Computed values

1. Mo3Ni3C (Fd-3m): r2SCAN V/N 11.8 Å^3/atom
2. Gd3Ru2In4 (P-6): r2SCAN V/N 22.8 Å^3/atom